DFT-r2SCAN predicts that BaNb2O6 [P63/mcm] has a crystal density of 4.96 g cm⁻³, a formation energy ΔEcp relative to the most competing phases of 13 meV per atom and a cohesive energy per atom of 6.64 eV per atom. When BaNb2O6 (orthorhombic) is measured, the density is 5.44 g/cm³ (298 K).